Computed values

Fe7Pd6 (Pbam, orthorhombic) by DFT (r2SCAN) -> mass density 9.73 g cm⁻³, signed distance to the hull of all other phases (positive above) 59 meV per atom, cohesive energy 4.45 eV per atom, D(E_F) 0.45 per eV per atom
MoTeS (P-3m1, trigonal) by r²SCAN+D4 -> mass density 6.48 g cm⁻³, signed distance to the hull of all other phases (positive above) 75 meV per atom
ordered MgTe0.25Se0.75 (Pmn2_1, orthorhombic) by DFT (r2SCAN) -> mass density 3.42 g cm⁻³, signed distance to the hull of all other phases (positive above) 8 meV per atom, cohesive energy 3.45 eV per atom
La3BeCrS7 (P6_3, hexagonal) by DFT (r2SCAN) -> mass density 4.34 g cm⁻³, signed distance to the hull of all other phases (positive above) 25 meV per atom, cohesive energy 5.29 eV per atom
ScTiO (Imma) by DFT (r2SCAN) -> mass density 4.32 g cm⁻³, signed distance to the hull of all other phases (positive above) 137 meV per atom, cohesive energy 5.86 eV per atom, D(E_F) 0.63 per eV per atom
PTeO5 (Pnma, orthorhombic) by DFT (r2SCAN) -> mass density 4.37 g cm⁻³, signed distance to the hull of all other phases (positive above) 63 meV per atom, cohesive energy 4.39 eV per atom, D(E_F) 0.09 per eV per atom
KNa2ErI6 (C2, monoclinic) by r²SCAN+rVV10 -> mass density 4.28 g cm⁻³, signed distance to the hull of all other phases (positive above) 25 meV per atom
Mg4Ir7As6 (Im-3m, cubic) by DFT (r2SCAN) -> mass density 11.77 g cm⁻³, signed distance to the hull of all other phases (positive above) 4 meV per atom, cohesive energy 4.84 eV per atom, D(E_F) 0.35 per eV per atom
Cd4BeTe5 (I-4, tetragonal) by DFT (r2SCAN) -> mass density 5.65 g cm⁻³, signed distance to the hull of all other phases (positive above) 14 meV per atom, cohesive energy 2.48 eV per atom
silver selenide (Pnma, orthorhombic) by r²SCAN+rVV10 -> mass density 8.18 g cm⁻³, signed distance to the hull of all other phases (positive above) 12 meV per atom, cohesive energy 3.13 eV per atom; vs experiment: Ag2Se (P212121): cohesive energy 2.91 eV per atom (heats of formation); Ag2Se (orthorhombic, P212121): density 8.2 g/cm³
Sc2OSe2 (Pnma, orthorhombic) by DFT (r2SCAN) -> mass density 4.69 g cm⁻³, signed distance to the hull of all other phases (positive above) 60 meV per atom, cohesive energy 5.72 eV per atom
rhombohedral Lu6MoO12 by DFT (r2SCAN) -> mass density 9.18 g cm⁻³, signed distance to the hull of all other phases (positive above) 1 meV per atom, cohesive energy 6.99 eV per atom
MgCd3Te4 (Amm2) by r²SCAN+rVV10 -> mass density 5.28 g cm⁻³, signed distance to the hull of all other phases (positive above) 2 meV per atom, cohesive energy 2.62 eV per atom
Ni3Si4 (R-3m, rhombohedral) by DFT (r2SCAN) -> mass density 5.36 g cm⁻³, signed distance to the hull of all other phases (positive above) 48 meV per atom, cohesive energy 5.04 eV per atom, D(E_F) 0.30 per eV per atom
Nb3Rh (Pm-3n) by DFT (r2SCAN) -> mass density 9.29 g cm⁻³, signed distance to the hull of all other phases (positive above) -29 meV per atom, D(E_F) 0.55 per eV per atom
Sc5SbTe4 (I4/m, tetragonal) by DFT (r2SCAN) -> mass density 5.58 g cm⁻³, signed distance to the hull of all other phases (positive above) 55 meV per atom, cohesive energy 4.43 eV per atom, D(E_F) 0.71 per eV per atom
pyrochlore thulium stannate by DFT (r2SCAN) -> mass density 8.36 g cm⁻³, signed distance to the hull of all other phases (positive above) -32 meV per atom
Sr2GdBiO6 (P2_1/c, monoclinic) by DFT (r2SCAN) -> mass density 6.99 g cm⁻³, signed distance to the hull of all other phases (positive above) -41 meV per atom, cohesive energy 5.30 eV per atom
Hf2ZrC2 (C2/m, monoclinic) by DFT (r2SCAN) -> mass density 10.32 g cm⁻³, signed distance to the hull of all other phases (positive above) 0 meV per atom, D(E_F) 0.35 per eV per atom
CoScTe (F-43m, cubic) by DFT (PBEsol) -> mass density 7.22 g cm⁻³, signed distance to the hull of all other phases (positive above) -16 meV per atom
MnAl2Si (P42/mnm) by DFT (r2SCAN) -> mass density 3.76 g cm⁻³, signed distance to the hull of all other phases (positive above) 88 meV per atom, cohesive energy 3.93 eV per atom
perovskite LuGaO3 (Pnma) by DFT (r2SCAN) -> mass density 9.12 g cm⁻³, signed distance to the hull of all other phases (positive above) 35 meV per atom, cohesive energy 6.11 eV per atom; vs experiment: LuGaO3 (phase not stated): density 8.8 g/cm³
LiThRh2 (P4/mmm, tetragonal) by DFT (r2SCAN) -> mass density 10.67 g cm⁻³, signed distance to the hull of all other phases (positive above) -68 meV per atom, cohesive energy 5.30 eV per atom, D(E_F) 0.32 per eV per atom
NdFeGe2 (P2_1/m, monoclinic) by DFT (LDA) -> mass density 8.14 g cm⁻³, signed distance to the hull of all other phases (positive above) -16 meV per atom, D(E_F) 0.39 per eV per atom